Computed values

| Compound | Case | Method | Remark | Result |
|---|---|---|---|---|
| isolated slab with 7 metal-atom layers built from bulk antipolar Pbca Hf₀.₅Zr₀.₅O₂ in the (210) orientation | indexing cell: 10.0 × 5.2 × 5.1 Å, cation order: alternating Hf/Zr planes, adsorbates: none | r²SCAN+rVV10 | not checked against measurements | spacing between cation layers 1 and 2 (counted from the face with the higher vacuum level) 1.827 Å; spacing between cation layers 2 and 3 (counted from the face with the higher vacuum level) 1.674 Å; spacing between cation layers 3 and 4 (counted from the face with the higher vacuum level) 2.040 Å; spacing between cation layers 4 and 5 (counted from the face with the higher vacuum level) 1.516 Å; spacing between cation layers 5 and 6 (counted from the face with the higher vacuum level) 2.213 Å; spacing between cation layers 6 and 7 (counted from the face with the higher vacuum level) 1.292 Å |
| a free-standing (100) film of 6 cation layers cut from polar orthorhombic (Pca21) HfO2 | polar axis c, with 1 × (O replaced by 2 F) on each face per 25 Å² cell | r²SCAN+rVV10 | not checked against measurements | spacing between cation layers 1 and 2 (counted from the surface, mean of both faces) 2.621 Å; spacing between cation layers 2 and 3 (counted from the surface, mean of both faces) 2.621 Å; spacing between cation layers 3 and 4 (counted from the surface, mean of both faces) 2.619 Å |